DFT results

Formula  System  Theory  Remark  W 4f7/2 binding energy (referenced to the Fermi level, calibrated to one measured line) [eV]  ΔBE(W 4f7/2) vs. the substrate peak [eV]
bare W(110)  surface W atom (bonded to 10 W, and to B of the adsorbate; level with the adsorbate-free surface's top heavy atom) beside the adsorbed product of the step BCl3 → BCl2* + Cl*, coverage 0.88 per nm²  RPBE ΔSCF on r2SCAN+rVV10 geometries  its lab check passed, but had no case like this; the product may have lower forms  30.96  -0.43